According to PET-MAD-S 1.6 (machine-learned potential), TlHg2La in #225 (remark: without LO-TO splitting) has a highest-frequency Γ mode without LO–TO splitting of 102 cm^-1.

According to PBEsol, YAu2Al2 in I4/mmm (remark: without LO-TO splitting) has a highest-frequency Γ mode without LO–TO splitting of 321 cm^-1.

According to PBEsol, IrB2 in Pmmn (remark: without LO-TO splitting) has a highest-frequency Γ mode without LO–TO splitting of 748 cm^-1.

At the r2SCAN+D4 level, C4I2F6Te in C2/c (remark: without LO-TO splitting) shows a highest-frequency Γ mode without LO–TO splitting of 1762 cm^-1.

According to SevenNet-l3i5 (machine-learned potential), Bi2Ca2SrBaO in #107 (remark: without LO-TO splitting) has a highest-frequency Γ mode without LO–TO splitting of 263 cm^-1.

At the PET-OMat-S (machine-learned potential) level, Ag2SbInTe4 in #5 (remark: without LO-TO splitting) shows a highest-frequency Γ mode without LO–TO splitting of 146 cm^-1.

According to PET-OMAD-S+D3(BJ) (machine-learned potential), C20H10N2 in #2 (3 GPa) (remark: without LO-TO splitting) has a highest-frequency Γ mode without LO–TO splitting of 3142 cm^-1.

According to PET-MAD-S 1.6 (machine-learned potential), Al2In in #164 (under biaxial strain of -3% in the (0001) plane, other dimensions fixed) (remark: without LO-TO splitting) has a highest-frequency Γ mode without LO–TO splitting of 314 cm^-1.